First-principles data

InEt3 adsorbed on α-cristobalite SiO2(101) with 4.9 single silanols per nm², undissociated, 0.61 molecules/nm² by rev-vdW-DF2//r²SCAN+rVV10 (remark: the same calculation in r2SCAN+rVV10 missed its lab check) => adsorption energy (negative if bound) -0.86 eV